DFT results

Zr5Ir3N (P6_3/mcm) was studied in r2SCAN, Reuss's bound at 300 K, where its B_R (300 K, r2SCAN) equals 184.1 GPa.

Within r2SCAN, Reuss's bound at 300 K, Tm2Cd2Zn15 (R-3m) is found to have a B_R (300 K, r2SCAN) of 86 GPa.